vdW-DF-cx gives AgCu5Sn2 (Amm2) (remark: doubtful) a N(E) within ~0.2 eV of EF of 0.279 states/eV per atom.
r²SCAN+D3(BJ) gives LaHI2 (No. 194) an electron effective mass of 1.25 m₀.
r2SCAN meta-GGA predicts that BeZnSe2 (No. 115) has a static dielectric constant of 8.6.
DFT (PBEsol) predicts that Pb2HfTiO6 (No. 8) has a B0 of 118 GPa.
DFT (PBEsol) predicts that KAlSiO4 (No. 82) has a ΔEf of -2.81 eV/atom. Measurements on KAlSiO4 (kaliophilite) find a formation enthalpy of -2124.7 kJ/mol (298.15 K).
DFT (PBEsol) predicts that NaCaAsO4 (No. 82) has an electron effective mass of 0.53 m₀.
r2SCAN meta-GGA gives VNi2Si2 (No. 139) (same cell size and shape as TaNi2Si2) (remark: without LO-TO splitting) a highest Γ-point phonon frequency of 567 cm-1.
DFT (PBEsol) gives Sc6Li2CdGa3 (No. 71) a longitudinal wave speed cL in a polycrystal of 5.411 km/s, a polycrystalline transverse sound velocity of 3.161 km/s and a Debye temperature (elastic) of 391.4 K.
SevenNet-l3i5 (machine-learned potential) predicts that CuAl2-type NiZr2 has a maximum zone-centre phonon frequency ω_max of the modelled cell of 207.2 cm-1.
HSE06 hybrid DFT gives Cd3Hg2S4Se (No. 160) (remark: without LO-TO splitting) a highest Γ-point phonon frequency of 292 cm-1.
rigid-ion Morse (force field) predicts that SrZrO3 (Pnma) (+6.75% shear strain between [010] and [100]) has a strain energy per atom of 15.93 meV atom⁻¹ and a shearing stress (τ) of 5.392 GPa.
DFT (PBEsol) gives La2PdZn (No. 38) (remark: doubtful) an intrinsic resistivity at 300 K of 179.1 micro-ohm cm.
DFT (PBEsol) gives LiCdGaTe3 (No. 8) a polycrystalline transverse sound velocity of 1.551 km/s and a Debye temperature (elastic) of 165.2 K.
r²SCAN+D3(BJ) gives In2Ga2STe3 (No. 156) (biaxial ε∥ = -3%, (0001) plane) a lowest zone-centre optic mode frequency (negative when imaginary) of 16.64 cm-1.
SOGGA gives MoMnIrSi (Imm2) a N(E) within ~0.4 eV of EF of 0.370 states/eV per atom, a spin polarization near EF of 27.76 % and a maximum spin magnetic moment on a single atom of 2.514 μ_B.
HSE06+D3(BJ) gives AgAlCOCl4 (No. 2) a V/N of 24.1 A^3/atom.
DFT-LDA predicts that InAl2NAs2 (No. 156) (biaxial ε∥ = -1.5%, (0001) plane) has a strain energy per atom of 5.067 meV atom⁻¹ and an average of the two in-plane principal stresses (tension taken as positive) of -2.821 GPa.
vdW-DF3-opt1 gives KNaHgTe2 (No. 119) a B0 of 21 GPa.
r2SCAN meta-GGA gives Mg3InGe8 (No. 166) a V/N of 21.5 A^3/atom.
DFT (PBEsol) predicts that BaMg2N2 (No. 164) (pressure: 9 GPa) has a lowest zone-centre optic mode frequency (negative when imaginary) of 84.36 cm-1, an orientation-averaged phonon thermal conductivity at 300 K of 8.913 W/mK, a 300 K lattice thermal conductivity (LTC) transverse to the c axis of 10.60 W/mK, a κL,c(300 K) of 5.531 W/mK and an average lattice thermal conductivity of the isotopically pure crystal at 300 K of 9.082 W/mK.
HSE06+D3 predicts that AuPS2 (No. 6) (biaxial ε∥ = +2%, (100) plane) (remark: without LO-TO splitting) has a highest Γ-point phonon frequency of 600 cm-1.
LAK gives ScRu3C (No. 221) a ΔEf of -0.35 eV/atom.
DFT (PBEsol) gives RbAcSeTe (No. 160) (same cell size and shape as KAcSeTe) a lowest zone-centre optic mode frequency (negative when imaginary) of 70.77 cm-1, a mean high-frequency relative permittivity of 5.703, a long-wavelength refractive index n∞ averaged over polarisation directions of 2.388 and a signed birefringence (nε − nω) of -0.318.
DFT (PBEsol) gives NaAgAl2S2Te2 (No. 5) a V/N of 25.5 A^3/atom.